Computed values

| Formula | Case | Functional | Remark | Electric quadrupole coupling constant C_Q of the O-17 nucleus [MHz] |
|---|---|---|---|---|
| reduced-density amorphous InGaZnO4 (ρ = 4.75 g cm⁻³) | O atom (bonded to 1 In, 1 Ga and 2 Zn at 1.89 to 2.25 Å), quenched structure 8, no defects | LAK on r²SCAN geometries | such values missed their lab check; a learned potential made the glass | 3.06 |